Calculated properties

According to DFT (LDA), CoIrNi4Cu2 in I4/mmm has a magnetic moment per atom of 0.42 μ_B/atom. According to DFT (r2SCAN), SrSe in P63/mmc has a C33 of 101.7 GPa, a C44 of 28.37 GPa, a Voigt-Reuss-Hill Poisson ratio ν_VRH of 0.241, a polycrystalline P-wave velocity of 4.273 km/s, a transverse elastic wave velocity in the polycrystal of 2.497 km/s and a θD from elastic constants of 261.5 K. According to DFT (PBEsol), CaTiIr₂ in P4/mmm, no. 123 has a ΔHf of -0.59 eV per atom. At the DFT (r2SCAN) level, Rh2AgCu3 in P4/mmm shows a directionally averaged resistivity–mean free path product of 7.995 10⁻¹⁶ Ω m², a resistivity–mean free path product in the basal plane of 7.006 10⁻¹⁶ Ω m² and a ρ × λ parallel to the c axis of 11.14 10⁻¹⁶ Ω m². At the DFT (PBEsol) level, Ga₂AlP₃ in I4̄m2, no. 119 (+0.75% biaxial strain in the (001) plane) shows a V/N of 20.4 Å³ per atom. At the PET-OMAD-S (machine-learned potential) level, ordered Mg₂Sn₀.₂₅Ge₀.₇₅ in Pm3̄m, no. 221 shows an incompressibility of 47 GPa. According to DFT (r2SCAN), AlIn₃N₂PAs in P1, no. 1 (-3% uniaxial strain along [001]) has a V/N of 18.7 Å³ per atom. According to DFT (r2SCAN), Hf₂CB in P4/nmm, no. 129 has a room-temperature resistivity of 10.9 μΩ cm.